Computed values

* dissociation of adsorbed Ti(C2H5)I3 into adsorbed TiI3 and C2H5 on the Al-terminated Al3Ti(110) surface: RPBE//rev-vdW-DF2 (remark: the saddle has no imaginary mode on a rigid slab) activation energy from the adsorbed reactant 0.25 eV